DFT results

At the r²SCAN+rVV10 level, the reaction O-AlMeCl* + H2O → O-AlCl(OH)* + CH4 (co-reactant's ligand exchange; following O-H* + AlMe2Cl → O-AlMeCl* + CH4; the grafted Al is bonded to one O and one OH of the surface) on amorphous HfO2 with a surface OH density of 6.7 nm⁻² (calculated in a cell of 1.19 square nanometers) (remark: this method missed its lab check on barriers; one patch of a glass that a learned potential made; the barrier may be largely the molecule's release from another site) shows a barrier height ΔE‡ referenced to the adsorbed reactant state of 0.92 eV, a saddle-point energy relative to the reactant asymptote of 0.09 eV and a reverse activation barrier E_a,r with respect to the adsorbed products of 2.24 eV.
At the r²SCAN+rVV10 level, the reaction Zn-O + NH3 → Zn-NH2 + H-O of one molecule with one Zn-O bond in amorphous InGaZnO4 network (at a representative 1.97 Å Zn–O bond, attacked Zn coordinated by 5 O, leaving O by 1 Zn and 3 In at 92°, 115° and 139° to the bond) (remark: a learned potential made the glass; other bonds change too; the attacked bond doesn't fully break) shows a ZPE correction to the barrier measured from the separated reactants (free gas and empty glass) of 0.10 eV and a ΔZPE of reaction (vs. free molecule + bare glass) of 0.11 eV.